According to rev-vdW-DF2//r2SCAN+rVV10, the reaction MoOCl4 → MoOCl3* + Cl* (dissociative adsorption) on clean Ru(0001) (1.01 nm² surface cell) (remark: not checked against measurements; other bonds change too) has a reaction energy with the separated reactants as the zero of energy, to the product of -4.93 eV.
At the rev-vdW-DF2 level, the reaction BHF2* → BF2* + H* on Mo(110) (remark: not checked against measurements) shows a reaction energy relative to isolated adsorbed species, without coadsorbate interactions of 0.01 eV.
At the HSE06-D3(BJ)//r2SCAN+rVV10 level, the reaction O-H* + Hf(MeCp)2Me(OMe) → O-Hf(MeCp)2(OMe)* + CH4 (Hf(MeCp)2Me(OMe) = methoxo(methyl)bis(methylcyclopentadienyl)hafnium) on amorphous SiO₂ with 4.1 OH/nm² (1.45 nm² supercell) (remark: not checked against measurements; one patch of a glass that a learned potential made; the gaseous product is hardly bound there; the reference surface relaxed to a lower form; the slab has a lower form) shows a reaction energy with the products still adsorbed, referenced to the separated reactants of -2.80 eV.